HSE06 on r2SCAN geometries predicts that an H atom (of a hydroxyl; nearest O at 0.972 and 2.17 Å; its O has Zn at 2.04 Å (which has 5 O), Ga at 2.06 Å (5 O), Zn at 2.15 Å (6 O)) at interstitial H (charge -1; as a hydroxyl; nearest metals Zn at 2.5 Å, Zn at 2.6 Å, Ga at 2.7 Å, Zn at 2.8 Å and Ga at 3.2 Å) in a-InGaZnO$_{4}$ (cooling rate 3 K/ps) (remark: such values missed their lab check, which had only other elements; a learned potential made the glass; metals trap two of the electrons, and in HSE06 such forms are almost never as stable as charge +1; includes a lasting rearrangement of the glass) has a quadrupole coupling C_Q of ²H of 0.276 MHz and a field-gradient asymmetry η of 0.05.